Calculated properties

Q: What does r2SCAN+rVV10 give for a 2D sheet of HfZrSnSe6 (space group R3, #146) (N = 2 layers)?
A: The E_vac − E_VBM is 6.16 eV.

Q: What does r2SCAN meta-GGA give for a neutral B-site vacancy (VB) (3-fold site) in CaB2S4 (space group Cc, #9) (periodic cell with 42 atoms)?
A: The total magnetic moment per cell is 1 Bohr magnetons.

Q: What does GGA-PBEsol give for W on the Mo site (WMo) in MoCo4Pt (space group F-43m, #216) (1 in every 4 substituted)?
A: The lattice parameter along the a axis is 6.523 Å, the avg. dopant–NN distance (16 neighbors) is 2.732 Å and the change in average atomic volume is -0.062 %.

Task: estimate the HSE06 hybrid DFT result for Cu4Hf2Se5S (space group Pm, #6) (remark: doubtful: it includes the strain energy of another functional's geometry).
Answer: energy of mixing ΔE_mix (reference states: Cu2HfS3 and Cu2HfSe3, both in space group P21/m) -1.709 meV/atom

Task: estimate the BLYP result for Hf6RuGa2 (space group P-62m, #189).
Answer: DOS within ~0.4 eV of EF 0.979 states/eV per atom

Q: What does HSE06 hybrid DFT give for the (100) surface of KLiZnO2 (space group C2/m) (9.3 Å film)?
A: The theoretical bandgap energy is 2.81 eV.

Q: What does GGA-PBEsol give for Au substituting for Pt in SrPtGa3 (space group I4mm) (1 in 5)?
A: The substitution energy E_sub is 0.63 eV.

Q: What does r2SCAN+rVV10 give for Al on the Ge site (AlGe) (site 2 of 2) in MnFe2Ge3 (space group Cmmm, #65) (1 in every 18 substituted) (remark: doubtful: it includes the strain energy of another functional's geometry)?
A: The substitution energy E_sub is -0.49 eV.

Task: estimate the HSE06 hybrid DFT result for the (010) surface of LaPbO2Cl (space group P21/m, #11) (8.2 Å thick film).
Answer: surface energy 0.51 J m⁻²

Q: What does HISS give for Ru4RhAl5 (space group P4/m)?
A: The DOS within ~0.2 eV of EF is 0.371 states/eV per atom.

Task: estimate the HSE06 hybrid DFT result for Si on the Ga site (SiGa) (site 2 of 2) in InGa2Al3Sb6 (space group Cm, #8) (1 in every 6 substituted) (remark: doubtful: it includes the strain energy of another functional's geometry).
Answer: substitution energy E_sub 1.81 eV

Q: What does DFT-LDA give for the (110) surface of LiScPdSn (space group F-43m, #216) (4.6 Å thick film) (remark: doubtful: it includes the strain energy of another functional's geometry)?
A: The surface energy is 1.47 J m⁻².

Task: estimate the HSE06 hybrid DFT result for the (100) surface of SrPt2CuGa (space group I-4m2) (4.2 Å film).
Answer: theoretical bandgap energy 0.00 eV

Task: estimate the r2SCAN meta-GGA result for Si on the Ga site (SiGa) (next to 4 N) in Ga3N2As (space group P63mc, #186) (1 in every 24 substituted) (remark: doubtful).
Answer: substitution energy E_sub 0.47 eV

Task: estimate the BEEF-vdW result for the (110) surface of TiNb2V (space group F-43m, #216) (4.5 Å thick film) (remark: doubtful).
Answer: vacuum work function 4.49 eV

Task: estimate the rVV10 result for SnSeTe (space group P21/m, #11).
Answer: V/N 31.7 Å^3/atom

Q: What does rMS-RPBEl give for Ba2CaAu (space group P4mm, #99)?
A: The DOS within ~0.4 eV of EF is 1.006 states/eV per atom.

Task: estimate the SevenNet-0 (machine-learned potential) result for the (11-20) surface of Ti4InSiC2 (space group P-6m2, #187) (7.7 Å thick film).
Answer: surface energy 1.92 J m⁻²

Q: What does r2SCAN meta-GGA give for the (0001) surface of IrPd3As8 (space group R-3, #148) (6.9 Å thick film) (remark: doubtful: the cells may differ in a second way, such as a distortion that only some of them made, so their differences needn't come from the stated change)?
A: The surface energy is 1.41 J m⁻².

Task: estimate the GGA-PBEsol result for the (010) surface of La2NiAu2 (space group C2/m, #12) (8.0 Å thick film).
Answer: DOS within ~0.2 eV of EF 0.707 states/eV per atom

Task: estimate the r2SCAN meta-GGA result for Sr3Pd4Sb4 (space group Pmmm).
Answer: lattice parameter along the a axis 4.512 Å, unit-cell parameter b 4.632 Å and unit-cell parameter c 13.44 Å

Experiment gives SrO (Fm-3m) a band gap of 5.7 eV.
Q: What does B1WC give for rock salt strontium oxide (space group Fm-3m, #225)?
A: The theoretical max. energy gap near EF is 4.564 eV and the theoretical gap between the highest occupied and lowest unoccupied levels is 4.564 eV.

Q: What does DFT-LDA give for Pd on the Ni site (PdNi) (8-fold site) in Y2Ni3TiGe4 (space group P-4m2, #115) (1 in every 12 substituted) (remark: doubtful: it includes the strain energy of another functional's geometry)?
A: The substitution energy E_sub is -0.64 eV.

Q: What does r2SCAN+D3(BJ)-ATM give for a 2D sheet of Hf4ZrSTe9 (space group Cm, #8) (1 monolayer)?
A: The cleaving energy is 0.27 J m⁻².